{"compound": "CuAu-ordered GaAlAs2", "space_group": "P-4m2", "system": "Na on Al's site, an ordered alloy", "method": "r²SCAN", "QTAIM charge of the Na atom with the defect in the -2 charge state [e]": 0.78}